With PBEsol ΔSCF on r2SCAN+rVV10 geometries, we obtain for a Hf atom (in C7H12HfNO; bonded to N, O and 5 C, and to 2 O of the surface) of the adsorbed product of the step O-Hf(C5H5)(NMe2)2* + H2O → O-Hf(C5H5)(NMe2)(OH)* + HNMe2 (earlier: HfCp(NMe2)3 binds at O-H and loses NMe2 as HNMe2) on a-HfO₂ functionalized with OH at 6.7 groups/nm² (at a coverage of 0.84/nm²) (remark: not checked against measurements; one small patch, and a learned potential made the glass; the product may have lower forms; less sure for a transition metal in a compound) a core-level Hf 4f7/2 binding-energy shift (relative to Hf bonded to 3 N and 5 C in gaseous HfCp(NMe2)3) of -0.09 eV.